First-principles data

* hydroxylated monoclinic HfO2 (-111) facet with 2.3 terminal OH and 2.3 μ-OH groups per nm², O atom (in C6H19N3OTa; bonded to H and Ta, and to Hf of the surface; donating an H bond to O) of the adsorbed product of the step O-Ta(NMe2)4* + H2O → O-Ta(NMe2)3(OH)* + HNMe2 (earlier: Ta(NMe2)5 binds at O-H and loses NMe2 as HNMe2), coverage 0.76 per nm²: PBEsol ΔSCF on r2SCAN+rVV10 geometries (remark: its lab check passed, but had no case like this; the product may have lower forms) O 1s core-level binding energy (CLBE, from the surface's pre-adsorption vacuum level, aligned to one measured peak) 536.48 eV, O 1s chemical shift referenced to the substrate's own O 1s line 1.13 eV
* the transition state of the gas-phase protolysis VCl4 + (CH3)2NNH2 → V(CH3N(CH3)NH)Cl3 + HCl, doublet path: ωB97X-D3(BJ) r(H–Cl) for the bond being formed 1.52 Å, Mayer bond order of the developing hydrogen–chlorine bond 0.60
* copper [No. 225], B atom adsorption on the (100) surface, unreconstructed, with the step along [011], on the vicinal (9 -1 1) surface with terraces 11.4 Å wide, one B per 7.6 Å of step, with B at the step, bonded to 2 Cu of the step's foot, 2 Cu of the terrace and 1 Cu of the step's edge: RPBE on rescaled PBEsol geometries (remark: not checked against measurements) energy relative to the most stable terrace site 0.02 eV
* hafnium monocarbide [No. 225], vacancy-mediated Pd diffusion, on C's site, paired with a vacancy of C, rich limits set by the pure elements or spontaneous vacancies, ignoring other compounds: DFT (r2SCAN) (remark: this method missed its lab check; diffusion in real samples may be far faster) E_a for diffusion, equilibrium c_v, Hf-rich 3.59 eV, E_a for diffusion, equilibrium c_v, C-rich 5.03 eV
* tantalum disilicide [No. 180], Sn_Si defect: PBEsol on r2SCAN geometries (remark: not checked against measurements) heat of solution of tin (references: bulk Sn and bulk Si) 1.80 eV
* amorphous Ga-Zn oxide (Ga:Zn = 1:1), H atom (of a hydroxyl; nearest O at 0.984 and 1.81 Å; its O has Zn at 1.89 Å (which has 2 O), Zn at 1.97 Å (4 O)) at interstitial H (charge -1; as a hydroxyl; nearest metals Zn at 2.3 Å, Zn at 2.4 Å, Ga at 2.6 Å, Zn at 2.9 Å and Ga at 2.9 Å): LAK on r2SCAN geometries (remark: such values missed their lab check, which had only other elements; a learned potential made the glass; metals trap two of the electrons; includes a lasting rearrangement of the glass) ²H quadrupolar coupling constant (C_Q) 0.237 MHz, electric field gradient asymmetry parameter 0.03
* bare α-Al2O3(0001), reaction SiH4 → SiH3* + H* (dissociative adsorption), 1.37 nm² cell: RPBE//r2SCAN+rVV10 (remark: r2SCAN+rVV10 missed its lab check on barriers; other bonds change too) activation energy E_a measured from the adsorbed state 0.45 eV, E(TS) − E(separated reactants) 0.42 eV, reverse activation energy 1.88 eV
* amorphous In-Ga-O with In:Ga = 2:1, O atom (bonded to 2 In and 2 Ga at 1.84 to 2.52 Å), defect-free, quenched sample 8: r2SCAN with semicore states (remark: such values missed their lab check; a learned potential made the glass) oxygen-17 quadrupolar coupling C_Q -3.93 MHz